1. Mg2Ir2Zn3 (space group C2/m): DFT (r2SCAN) ratio of absorption cross-section to particle volume for a small sphere suspended in water at wavelengths of 400 to 700 nm 20 μm²/μm³, ratio of absorption cross-section to particle volume for a small sphere suspended in water at wavelengths of 700 to 1350 nm 4.4 μm²/μm³
2. Pd8Bi4S (space group Pmm2): DFT (r2SCAN) ratio of absorption cross-section to particle volume for a small sphere suspended in water at wavelengths of 400 to 700 nm 16 μm²/μm³, ratio of absorption cross-section to particle volume for a small sphere suspended in water at wavelengths of 700 to 1350 nm 4.4 μm²/μm³
3. La4AuAsS2 (space group P2/m): r2SCAN+rVV10 ratio of absorption cross-section to particle volume for a small sphere suspended in water at wavelengths of 400 to 700 nm 19 μm²/μm³, ratio of absorption cross-section to particle volume for a small sphere suspended in water at wavelengths of 700 to 1350 nm 13 μm²/μm³
4. AuZn4 (space group I4/m): DFT (r2SCAN) ratio of absorption cross-section to particle volume for a small sphere suspended in water at wavelengths of 400 to 700 nm 10 μm²/μm³, ratio of absorption cross-section to particle volume for a small sphere suspended in water at wavelengths of 700 to 1350 nm 1.6 μm²/μm³
5. Y4AuS3 (space group Cmmm): DFT (r2SCAN) ratio of absorption cross-section to particle volume for a small sphere suspended in water at wavelengths of 400 to 700 nm 32 μm²/μm³, ratio of absorption cross-section to particle volume for a small sphere suspended in water at wavelengths of 700 to 1350 nm 9.2 μm²/μm³
6. AgRh5S8 (space group F-43m): DFT (r2SCAN) ratio of absorption cross-section to particle volume for a small sphere suspended in water at wavelengths of 400 to 700 nm 13 μm²/μm³, ratio of absorption cross-section to particle volume for a small sphere suspended in water at wavelengths of 700 to 1350 nm 5.9 μm²/μm³
7. Mg2HfTaN4 (space group P2/m): DFT (r2SCAN) ratio of absorption cross-section to particle volume for a small sphere suspended in water at wavelengths of 400 to 700 nm 1.8 μm²/μm³, ratio of absorption cross-section to particle volume for a small sphere suspended in water at wavelengths of 700 to 1350 nm 26 μm²/μm³
8. Ti4GeC2Sb (space group P-6m2): DFT (r2SCAN) ratio of absorption cross-section to particle volume for a small sphere suspended in water at wavelengths of 400 to 700 nm 15 μm²/μm³, ratio of absorption cross-section to particle volume for a small sphere suspended in water at wavelengths of 700 to 1350 nm 6.3 μm²/μm³
9. CaNiSn2 (space group Cmcm): DFT (r2SCAN) ratio of absorption cross-section to particle volume for a small sphere suspended in water at wavelengths of 400 to 700 nm 15 μm²/μm³, ratio of absorption cross-section to particle volume for a small sphere suspended in water at wavelengths of 700 to 1350 nm 6.9 μm²/μm³
10. Sr2Au2In (space group C2/c): DFT (r2SCAN) ratio of absorption cross-section to particle volume for a small sphere suspended in water at wavelengths of 400 to 700 nm 34 μm²/μm³, ratio of absorption cross-section to particle volume for a small sphere suspended in water at wavelengths of 700 to 1350 nm 5.3 μm²/μm³
11. Sc3NbO (space group Pm-3m): DFT (r2SCAN) ratio of absorption cross-section to particle volume for a small sphere suspended in water at wavelengths of 400 to 700 nm 18 μm²/μm³, ratio of absorption cross-section to particle volume for a small sphere suspended in water at wavelengths of 700 to 1350 nm 6.4 μm²/μm³
12. Nb5AlP2 (space group I4/mcm): DFT (r2SCAN) ratio of absorption cross-section to particle volume for a small sphere suspended in water at wavelengths of 400 to 700 nm 13 μm²/μm³, ratio of absorption cross-section to particle volume for a small sphere suspended in water at wavelengths of 700 to 1350 nm 4.9 μm²/μm³